First-principles data

Within r²SCAN, MgHf4Zr5 [P4/mmm] is found to have a Hf 5d PDOS at EF (states/eV/Hf atom) of 0.89 and a Zr 4d PDOS at EF (states/eV/Zr atom) of 1.15.